formula & space group & case & method & remark & result \\
\hline
transition state 1 in the aqueous-phase Si–N scission of the SiCN model cluster Si(NH2)3-NHSi(CH3)3 by HF & - & 3 further explicit waters, etchant at 1 mol/L, associative path; at this point: Si-F forms & ωB97M-V/SMD//B3LYP-D4 & - & Si-N Wiberg bond order (bond to the leaving group) 0.77; intrinsic atomic orbital partial charge on the central silicon atom 1.74 e; charge of the departing N atom in the intrinsic atomic orbital basis -1.18 e; Si-F WBO (bond being formed) 0.19 \\
amorphous WO3 with 4.1 OH per nm² (a model of tungsten's native oxide) & - & reaction O-H* + Ru(cymene)(chd) → O-Ru(chd)(cymene·H)* (Ru(cymene)(chd) = (1,3-cyclohexadiene)(p-cymene)ruthenium), 1.46 nm² cell & rev-vdW-DF2//r2SCAN+rVV10 & r2SCAN+rVV10 missed its lab check on barriers; a lower path may exist; one patch of a glass that a learned potential made & TS energy relative to separated reactants 0.84 eV \\
interstitial F in the subsurface of Al/Ni-terminated NiAl(110) & - & F coverage of 1.4 atoms/nm², most favorable site 2.15 to 4.3 Å beneath the surface & rev-vdW-DF2 & - & Δr_max (host atoms) 0.54 Å; host-lattice strain energy 1.77 eV \\
amorphous Al2O3 surface with F at an areal density of 7.2 atoms/nm² & - & surface Al atom (bonded to 2 F and 2 O, and to O of the adsorbate; 1.2 Å below the adsorbate-free surface's top heavy atom) beside adsorbed atomic O, adsorbed at an areal density of 0.90/nm² & r2SCAN ΔSCF on r2SCAN+rVV10 geometries & its lab check passed, but had no case like this; one small patch, and a learned potential made the glass; the surface is metastable, as it has a lower form; a bond of the surface opens & ΔEB(Al 2p3/2) relative to the substrate line -0.62 eV; Al 2p3/2 XPS shift due to initial-state effects, measured from the substrate's own peak -1.09 eV; final-state contribution to the Al 2p3/2 core-level shift relative to the substrate peak 0.47 eV \\
pristine Rh(111) & - & C atom (in C8H10O2Ru; bonded to 3 H and C; one of 2 alike) of the adsorbed product of the step Ru(dmbd)(CO)3 → Ru(dmbd)(CO)2* + CO* (dmbd = 2,3-dimethylbutadiene), adsorbed at an areal density of 1.01/nm² & r2SCAN ΔSCF on r2SCAN+rVV10 geometries & not checked against measurements; the product may have lower forms & initial-state part of the C 1s shift (relative to C bonded to 3 H and C in gaseous Ru(dmbd)(CO)3, after adding the adsorbate-free surface's work function) 0.07 eV \\
aqueous conversion of [Ce(SO4)(OH)(H2O)6] (dodecahedral, doublet, ligand bound by 1 sulfuryl O) to [Ce(SO4)(OH)(H2O)4] (octahedral, doublet, ligand bound by 1 sulfuryl O) & - & balanced by liquid water; ligand, in any protonation state: sulfate & r2SCAN-D4/SMD//B3LYP-D4 with no outer waters & not checked against measurements; Ce's f orbital was held fixed, which can move it by several kJ/mol & standard Gibbs energy change at 25 °C 5.8 kJ mol⁻¹ \\
Ni substituting for Si at the Σ11 (113)[1-10] symmetric tilt grain boundary in fluorite CoSi2 & - & 1.07 solute atoms per nm² & RPBE & not checked against measurements & segregation energy from the same sort of site in bulk CoSi2 (negative if bound) at the most stable site -1.26 eV \\
w-GaN:La with La at 8.33% of cation sites & - & (0001) growth plane, +2% biaxial strain, one quasi-random Ga44La4N48 simulation cell, free of domain walls & PBEsol & not checked against measurements & stiffness coefficient C11 262 GPa; stiffness coefficient C12 99 GPa; stiffness coefficient C13 90 GPa; stiffness coefficient C33 291 GPa; stiffness coefficient C44 79 GPa \\
dried amorphous SiO2, with strained, exposed Si and 1.4 free OH per nm² & - & Al atom (in CH3AlCl; bonded to C and Cl, and to O of the surface) of reacted AlMe2Cl (split into CH3AlCl (on O) and CH3 (on Si)), coverage 0.69 per nm² & r2SCAN+rVV10 & one small patch, and a learned potential made the glass; the surface is metastable, as it has a lower form; other products may be lower & Al-C bond distance 1.93 Å; Al-Cl bond distance 2.10 Å; r(Al_ads–O_surf) 1.68 Å; height relative to the topmost heavy atom of the surface before adsorption 0.4 Å \\
amorphous InGaZnO4 & - & O atom (bonded to 1 In, 1 Ga and 2 Zn; 2.90 Å from the defect) (the lower in coupling of 2 such) at interstitial H (charge -1; as H on metal; nearest metals Zn at 1.7 Å, Zn at 1.7 Å, Zn at 2.6 Å, Zn at 2.8 Å and Zn at 3.3 Å) & HSE06 on r2SCAN geometries & such values missed their lab check; a learned potential made the glass; usually not the lowest form at this charge; includes a lasting rearrangement of the glass & nuclear quadrupole coupling constant C_Q of ¹⁷O -2.46 MHz \\
silicon monovacancy on the mixed iridium–silicon termination of MnP-type IrSi(010) & - & ideal bulk termination & r2SCAN + transition-state theory with r2SCAN vibrations & this method missed its lab check on pure metals' adatoms; the perfect crystal would probably distort at 0 K; a lower path may exist; this ideal face wouldn't be stable in equilibrium; the crystal distorts easily, so it may depend on the cell; may not be converged with the cell's size & log10 of the surface mass-transport diffusivity δD (cm³/s) at 100 °C along [100], stoichiometric crystal -33.9; log10 of the surface mass-transport diffusivity δD (cm³/s) at 300 °C along [100], stoichiometric crystal -25.2; log10 of the surface mass-transport diffusivity δD (cm³/s) at 400 °C along [100], stoichiometric crystal -22.9 \\
AlN(0001)-2x2 (N adatoms, otherwise H-covered) & - & reaction Cl* → Cl(g) (desorption of a radical) at a surface Al atom, in-plane supercell area 1.00 nm² & ωB97M-V//r2SCAN+rVV10 & not checked against measurements & desorption energy (E_des) 5.95 eV \\
a-InGaO (In:Ga = 1:1) & - & Ga atom (bonded to 4 O at 1.82 to 1.86 Å), no defects, quench #3 & HSE06 on r2SCAN geometries & such values missed their lab check; a learned potential made the glass & ⁷¹Ga QCC (C_Q) 14.2 MHz \\
EtOH adsorbed on bare β-Mo2N(001) & - & 0.69 intact molecules per nm² & r2SCAN+rVV10 & the surface is metastable, as it has a lower form & shortest adsorbate–surface O–Mo distance 2.27 Å; largest C-O bond length change, adsorbed minus free molecule 0.028 Å \\
isolated Ti atom on defective free-standing ML 1T-PtSe2 (one V_Se, upper Se sublayer) & - & adsorption geometry, approach from the underside & r2SCAN+rVV10 & - & atoms-in-molecules (AIM) charge on Ti 1.36 e; m_Hirshfeld(Ti) 1.16 μB; total magnetic moment 4 μB; minimum Ti–Se separation 2.37 Å; minimum Ti–Pt separation 2.90 Å \\
gaseous As(O)H & - & name: hydridooxoarsenic & binary-encounter-Bethe (BEB) theory on Hartree-Fock orbitals with an ωB97M-V threshold & not checked against measurements & maximum total ionisation cross section by electron impact 5.34 Å²; electron energy at the ionization cross section maximum 74 eV \\
elementary step *MoH → *Mo + *H on Mo(111) & - & - & r2SCAN+rVV10//rev-vdW-DF2 & this method puts whole depositions too far uphill & ΔE of reaction with adsorbates at infinite separation 0.08 eV \\
reaction Al(hfac)(CH3)2* → Al(CH3)2* + hfac* on Ru(0001) & - & hfac: hexafluoroacetylacetonate & optB88-vdW//rev-vdW-DF2 & this method puts whole depositions too far uphill & ΔE of reaction with adsorbates at infinite separation 0.90 eV \\
single Ru atom adsorbed on the pristine β-Si3N4(0001) surface & - & prior to any reaction with the substrate & r2SCAN+rVV10 & this method missed its lab check; the surface is metastable, as it has a lower form & E_bind vs. free atom (> 0 if bound) 5.32 eV \\
hydrogenated amorphous silicon, with 10% H (modelled as H12Si108) & - & reaction Si-H + H2O → Si-OH + H2 of one molecule with one Si-H bond, at one 1.5 Å bond picked as typical, with the attacked Si bonded to 2 H and 2 Si, and the leaving H to 1 Si, before the molecule comes & r2SCAN+rVV10 & a learned potential made the glass & atoms-in-molecules (AIM) charge on the Si undergoing attack 1.39 e; Bader charge on the leaving H atom -0.64 e \\
Si0.5Ge0.5(100)-(2×1), one H per dimer atom, with 4.9 H per nm² then replaced by I & - & reaction H(surface) + 1/2 I2(g) → I(surface) + 1/2 H2(g), 1.23 nm² slab cell & HSE06//r2SCAN+rVV10 & r2SCAN+rVV10 missed its lab check on metals; one random arrangement of the alloy & average reaction energy from zero to this coverage -0.74 eV \\
zinc blende GaSb & F-43m & C_Ga, charge state +1, free-carrier scattering neglected & r2SCAN + T-matrix and Boltzmann transport & this method missed its lab check on dopants that give free carriers; the defect's scattering is probably a little low & lattice thermal conductivity at 300 K for a defect concentration of 1 × 10¹⁷ cm⁻³ 36.2 W m-1 K-1; κ_lat(300 K) at a defect concentration of 1×10¹⁸ cm⁻³ 36.0 W m-1 K-1; lattice heat conductivity for 1 × 10¹⁹ defects per cubic centimeter at 300 K 34.3 W m-1 K-1; lattice contribution to the thermal conductivity at 300 K with 1 × 10²⁰ defects per cm³ 25.7 W m-1 K-1; phonon heat conductivity for 1 × 10²¹ defects per cubic centimeter at 300 K 12.5 W m-1 K-1 \\
conversion of Ru(CH3CH(CH2)CH3)F4* + H* to RuF4* + CH3CH(CH3)CH3* over the Al-terminated (100) surface of RuAl & - & - & RPBE//rev-vdW-DF2 & this method puts whole depositions too far uphill & ΔE of reaction with adsorbates at infinite separation -0.42 eV \\
free pair of neutral thallium and lead atoms & - & lowest state found, E(AB) − E(A) − E(B) & scalar-relativistic ωB97M-V & not checked against measurements; lacks spin-orbit coupling, which matters here & potential energy of interaction with the atoms 1.2 Å apart 180.0 eV; potential energy of interaction with the atoms 1.3 Å apart 117.7 eV; potential energy of interaction with the atoms 1.4 Å apart 76.66 eV; potential energy of interaction with the atoms 1.5 Å apart 50.02 eV; potential energy of interaction with the atoms 1.6 Å apart 32.62 eV; potential energy of interaction with the atoms 1.8 Å apart 13.59 eV \\